[r2SCAN shifted to the HSE06 gap] SrAl2Sb2O7 (space group R32, No. 155): E_onset (direct absorption, α = 1/μm) = 4.70 eV, calculated absorption threshold measured from the band-gap energy = 0.33 eV, E_onset (direct absorption, α = 10/μm) = 4.71 eV, direct absorption coefficient at 589 nm = 0.00 per μm, ideal solar cell efficiency for a 0.5 μm thick absorber with direct absorption only = 0.0 %
[r2SCAN shifted to the HSE06 gap] Sr6ScAl(BO3)6 (space group R-3, No. 148): E_onset (direct absorption, α = 1/μm) = 6.93 eV, calculated absorption threshold measured from the band-gap energy = 0.03 eV, E_onset (direct absorption, α = 10/μm) = 7.00 eV, direct absorption coefficient at 589 nm = 0.00 per μm, ideal solar cell efficiency for a 0.5 μm thick absorber with direct absorption only = 0.0 %